DFT results

r²SCAN predicts that AmK6O6 (space group R-3) has an average Bader charge of K of 0.81 e, an average Bader charge of Am of 2.46 e and an average Bader charge of O of -1.22 e.

r²SCAN gives Ir8Nb (space group I4/mmm) a real part of the dielectric constant at a wavelength of 633 nm of -7.1 and an ε_2 at 633 nm of 37.

r2SCAN+rVV10 predicts that PbKCsCl4 (space group I4mm) has a valence-band separation E_v1 − E_v2 of 1.43 eV.

r²SCAN predicts that Pt8PdCo2 (space group C2/m) has a shortest Co–Pt bond length of 2.64 Å, a nearest-neighbour spacing d(Pt–Pt) of 2.68 Å and a shortest Pd–Pt bond length of 2.76 Å.

r2SCAN+U+rVV10 predicts that TiGaRb2Br6 (space group P2_1/c) has a calculated minimum direct energy gap of 1.77 eV.

r2SCAN+rVV10 gives ZnSeO3 (space group C2/m) an in-plane m_e* of 0.78 m_e, a conduction-band density-of-states effective mass of 0.95 m_e, an effective conduction band density of states (300 K) of 2.3e+19 cm⁻³, a ΔE to next CB of 0.80 eV, an effective mass of holes of 2.1 m_e and a m_h* (∥ layers) of 2.2 m_e.

r²SCAN gives Mg2BaF6 (space group P4/mmm) a mean atomic volume of 14.4 Å3/atom.

r²SCAN predicts that AmLi3P2 (space group P-3m1) has a D(E_F) with spin-orbit interaction of 0.44 per eV per atom.

r2SCAN+rVV10 gives U2ScK3S6 (space group C2/m) a μ_0M of 0.23 T and a spin polarisation P(E_F) of 100 %.

r²SCAN gives Co9Mn2Sc (space group R-3m) a density of states at the Fermi level of 0.84 per eV per atom.

r²SCAN predicts that Al4Ga2La3 (space group C2/m) has a mean atomic volume of 25.1 Å3/atom.

r2SCAN+rVV10 predicts that In2S3 (space group I4_1md) has an average Bader charge of In of 1.31 e and an average Bader charge of S of -0.87 e.

r2SCAN shifted to the HSE06 gap gives Li8ThSe6 (space group R-3) a refractive index n (λ → ∞) of 2.23, a high-frequency dielectric constant of 4.96, a refractive index at a wavelength of 589 nm of 2.34, a birefringence Δn at long wavelengths of 0.023, a double refraction for 589 nm light of 0.030 and an Abbe number (ν_d) of 15.

r²SCAN gives IrZr5 (space group C2/m) a C44 of 47.4 GPa, a C55 of 50.2 GPa, a C66 of 50.5 GPa, a C15 of -6.3 GPa, a C25 of -7.2 GPa and a C35 of 17.3 GPa.

r²SCAN predicts that OsMnKO6 (space group P312) has a SOC-corrected cohesive energy of 4.75 eV/atom.

r²SCAN gives Sn2Pd9Cr (space group P4/mmm) a magnitude of the spin contribution to the chromium magnetic moment in the presence of SOC of 3.41 μ_B.

r²SCAN gives FeZr6Ge2 (space group P-62m) a density of states at the Fermi level of 0.81 per eV per atom.

r²SCAN predicts that AgRu2Hf3 (space group P4/mmm) has a mean atomic volume of 17.8 Å3/atom.

r²SCAN predicts that WGdO4Cl (space group C2/m) has an occupation n_2p per O atom of 4.8, a band center ε_2p − E_VBM of occupied O states of -2.89 eV, an occupation n_3p per Cl atom of 5.5 and a band center ε_3p − E_VBM of occupied Cl states of -0.96 eV.

r2SCAN+rVV10 gives C3H9Br2N (space group P2_1/c) a C44 of 5.6 GPa, a C55 of 6.6 GPa, a C66 of 6.7 GPa, a C15 of -1.0 GPa, a C25 of -0.5 GPa and a C35 of 0.3 GPa.

r²SCAN predicts that TcSr2H6 (space group Fm-3m) has a shortest Tc–H bond length of 1.78 Å and a shortest Sr–H bond length of 2.72 Å.

r²SCAN predicts that Ir4Sr2GeAs3 (space group P-4m2) (remark: metallic, and in good metals electrons carry most of the heat) has a Pugh's ratio B/G of 2.40, a compressional wave velocity of 4.46 km/s, a transverse speed of sound of 2.31 km/s, a Debye velocity of 2.59 km/s, a Θ_D of 290 K and a glass limit of κ_lat of 0.72 W/m·K.

r2SCAN+rVV10 gives C16H15NO2 (space group P1) a heat of formation of -0.14 eV/atom.

r²SCAN predicts that Sc2MnCo3 (space group P63/mmc) has a mean atomic volume of 14.4 Å3/atom.